Formula & Case & Method & Remark & Stable charge with the Fermi level at the VBM of GaN [e] & Stable charge with the Fermi level at the CBM of GaN [e] \\
\hline
an N vacancy with added H near the interface of Si3N4 on the polar faces of GaN & 1.4 Å into the GaN from interface 1, the Ga face, (0001), of GaN against Si3N4 & HSE06 hybrid DFT & one site in one model; shallow levels aren't counted; the passivant doesn't stay bonded at the defect; the defect moves or rebonds away from this site; a charge that is stable in HSE06 wasn't tried in r2SCAN; its depth differs with its charge & 4 & 0.00 \\